Simulation summary

We ran r²SCAN+rVV10 on Cd$_{2}$Al$_{2}$Te$_{5}$ in C2, No. 5 and found that its calculated density is 5.16 g/cc, its energy relative to the most stable decomposition products is 13 meV per atom and its atomization energy per atom is 3.05 eV per atom.
When Mg$_{2}$PtCu in Fm$\bar{3}$m, No. 225 is calculated with r²SCAN+rVV10, the calculated density is 8.42 g/cc, the energy relative to the most stable decomposition products is 26 meV per atom, the atomization energy per atom is 3.97 eV per atom and the total DOS at the Fermi energy is 0.30 per eV per atom.
We ran r²SCAN+rVV10 on Nb$_{3}$Ga$_{2}$ in P4/mbm, No. 127 and found that its calculated density is 8.35 g/cc, its energy relative to the most stable decomposition products is -35 meV per atom, its atomization energy per atom is 5.71 eV per atom and its total DOS at the Fermi energy is 0.36 per eV per atom.
We ran r2SCAN meta-GGA on TiNbN2 in P63/mmc and found that its calculated density is 6.94 g/cc, its energy relative to the most stable decomposition products is 43 meV per atom, its atomization energy per atom is 6.76 eV per atom and its total DOS at the Fermi energy is 0.56 per eV per atom.
We ran r²SCAN+rVV10 on Cs6PdTa4F28 in P-1 and found that its calculated density is 4.96 g/cc, its energy relative to the most stable decomposition products is 31 meV per atom and its atomization energy per atom is 5.07 eV per atom.
We ran r2SCAN meta-GGA on Al$_{4}$Si$_{3}$O$_{12}$ in C2/m, No. 12 and found that its calculated density is 3.81 g/cc, its energy relative to the most stable decomposition products is 116 meV per atom and its atomization energy per atom is 6.35 eV per atom.
When MnCd2In4Pb2 in P-1 is calculated with r2SCAN meta-GGA, the calculated density is 8.47 g/cc, the energy relative to the most stable decomposition products is 63 meV per atom, the atomization energy per atom is 2.25 eV per atom and the total DOS at the Fermi energy is 0.42 per eV per atom.
We ran rev-vdW-DF2 on TlBiO$_{2}$ in P2/c, No. 13 and found that its calculated density is 8.87 g/cc and its energy relative to the most stable decomposition products is 29 meV per atom.
We ran r2SCAN meta-GGA on NaCaI$_{3}$ in R3c, No. 161 and found that its calculated density is 3.74 g/cc, its energy relative to the most stable decomposition products is 25 meV per atom and its atomization energy per atom is 3.07 eV per atom.
When Zn5Te4Se in P3m1 is calculated with r²SCAN+rVV10, the calculated density is 5.64 g/cc, the energy relative to the most stable decomposition products is 23 meV per atom and the atomization energy per atom is 2.68 eV per atom.
When ordered Hf$_{0.5}$Ti$_{0.5}$Pt$_{3}$ in P6$_{3}$/mmc, No. 194 is calculated with r2SCAN meta-GGA, the calculated density is 18.62 g/cc, the energy relative to the most stable decomposition products is 10 meV per atom, the atomization energy per atom is 6.66 eV per atom and the total DOS at the Fermi energy is 0.13 per eV per atom.
We ran r2SCAN meta-GGA on KBaHfTaO$_{6}$ in F$\bar{4}$3m, No. 216 and found that its calculated density is 7.66 g/cc and its atomization energy per atom is 6.73 eV per atom.
We ran r2SCAN meta-GGA on Tl2In4Ga4Te19 in P-4 and found that its calculated density is 5.97 g/cc, its energy relative to the most stable decomposition products is 19 meV per atom and its atomization energy per atom is 2.69 eV per atom.
We ran r²SCAN+rVV10 on Sr$_{9}$HO$_{8}$ in I4/mmm, No. 139 and found that its calculated density is 4.97 g/cc, its energy relative to the most stable decomposition products is 70 meV per atom, its atomization energy per atom is 5.06 eV per atom and its total DOS at the Fermi energy is 0.20 per eV per atom.
We ran r²SCAN+rVV10 on Zn$_{2}$InOF$_{5}$ in Cmmm, No. 65 and found that its calculated density is 5.43 g/cc, its energy relative to the most stable decomposition products is 43 meV per atom and its atomization energy per atom is 3.97 eV per atom.
When Th5Pb3B in P63/mcm is calculated with r2SCAN meta-GGA, the calculated density is 11.38 g/cc, the energy relative to the most stable decomposition products is -23 meV per atom, the atomization energy per atom is 5.42 eV per atom and the total DOS at the Fermi energy is 0.78 per eV per atom.
We ran r2SCAN meta-GGA on CaGaB$_{3}$O$_{7}$ in Cmme, No. 67 and found that its calculated density is 4.02 g/cc, its energy relative to the most stable decomposition products is 4 meV per atom and its atomization energy per atom is 6.31 eV per atom.
When CoNi$_{2}$Si$_{6}$ in P$\bar{3}$m1, No. 164 is calculated with r2SCAN meta-GGA, the calculated density is 5.01 g/cc, the energy relative to the most stable decomposition products is 6 meV per atom, the atomization energy per atom is 5.08 eV per atom and the total DOS at the Fermi energy is 0.12 per eV per atom.
We ran r2SCAN meta-GGA on RaSn$_{2}$ in P$\bar{3}$m1, No. 164 and found that its calculated density is 6.74 g/cc, its energy relative to the most stable decomposition products is -57 meV per atom, its atomization energy per atom is 3.28 eV per atom and its total DOS at the Fermi energy is 0.03 per eV per atom.
When CaBiF6 in R-3 is calculated with r2SCAN meta-GGA, the calculated density is 4.26 g/cc, the energy relative to the most stable decomposition products is 91 meV per atom and the atomization energy per atom is 4.12 eV per atom.
We ran vdW-DF-cx on CaYTe$_{2}$ in P$\bar{3}$m1, No. 164 and found that its calculated density is 5.39 g/cc, its energy relative to the most stable decomposition products is 19 meV per atom and its total DOS at the Fermi energy is 0.36 per eV per atom.
When ordered Cd$_{0.25}$Zn$_{0.75}$Sb$_{2}$O$_{4}$ in P222, No. 16 is calculated with r2SCAN meta-GGA, the calculated density is 5.66 g/cc, the energy relative to the most stable decomposition products is 35 meV per atom and the atomization energy per atom is 3.97 eV per atom.
We ran r2SCAN meta-GGA on LaCuO$_{3}$ in R$\bar{3}$c, No. 167 and found that its calculated density is 7.24 g/cc and its atomization energy per atom is 5.54 eV per atom.
When ordered PdSb$_{0.25}$As$_{0.75}$ in P$\bar{6}$m2, No. 187 is calculated with DFT (PBEsol), the calculated density is 8.97 g/cc, the energy relative to the most stable decomposition products is 78 meV per atom and the total DOS at the Fermi energy is 0.47 per eV per atom.
We ran r2SCAN meta-GGA on zinc blende BePo and found that its calculated density is 7.16 g/cc, its energy relative to the most stable decomposition products is -115 meV per atom and its atomization energy per atom is 3.11 eV per atom. In experiments on it, the density is 7.3 g/cm³ (sphalerite).
When BN in P6$_{3}$/mmc, No. 194 is calculated with r2SCAN meta-GGA, the calculated density is 2.21 g/cc, the energy relative to the most stable decomposition products is -1220 meV per atom and the atomization energy per atom is 6.87 eV per atom. In the lab, it shows a density of 2.25 g/cm³ (layered, graphite-like) and a cohesive energy of 6.6 eV per atom (hexagonal).
We ran r²SCAN+U on Lu$_{3}$BiMo$_{2}$O$_{12}$ in C2, No. 5 and found that its calculated density is 8.12 g/cc and its energy relative to the most stable decomposition products is 8 meV per atom.
We ran r2SCAN meta-GGA on VNiAs in Pnma, No. 62 and found that its calculated density is 7.72 g/cc, its energy relative to the most stable decomposition products is -23 meV per atom, its atomization energy per atom is 4.55 eV per atom and its total DOS at the Fermi energy is 0.41 per eV per atom.
When Nd3Ni2TaO9 in P21/c is calculated with r2SCAN meta-GGA, the calculated density is 7.93 g/cc and the energy relative to the most stable decomposition products is 1 meV per atom.
When Li$_{6}$Al$_{2}$Si in P$\bar{3}$m1, No. 164 is calculated with r2SCAN meta-GGA, the calculated density is 1.46 g/cc, the energy relative to the most stable decomposition products is 8 meV per atom, the atomization energy per atom is 2.59 eV per atom and the total DOS at the Fermi energy is 0.21 per eV per atom.
When Dy$_{6}$ReO$_{12}$ in P2$_{1}$/c, No. 14 is calculated with r2SCAN meta-GGA, the calculated density is 8.72 g/cc and the energy relative to the most stable decomposition products is 30 meV per atom.
When Ru$_{2}$HfSi in Fm$\bar{3}$m, No. 225 is calculated with r2SCAN meta-GGA, the calculated density is 11.69 g/cc, the energy relative to the most stable decomposition products is -82 meV per atom and the atomization energy per atom is 6.75 eV per atom.